Simulation summary

reduced-density amorphous InGaZnO4 (ρ = 5.24 g cm⁻³), Ga atom (bonded to 4 O; 3.98 Å from the defect) at an O vacancy (charge +2; the missing O was bonded to 1 In, 1 Ga and 1 Zn; nearest metals In at 2.5 Å, Zn at 2.7 Å, Ga at 2.8 Å, Zn at 3.0 Å and In at 3.1 Å); LAK on r²SCAN geometries (remark: such values missed their lab check; a learned potential made the glass); quadrupole coupling C_Q of ⁷¹Ga: -17.7 MHz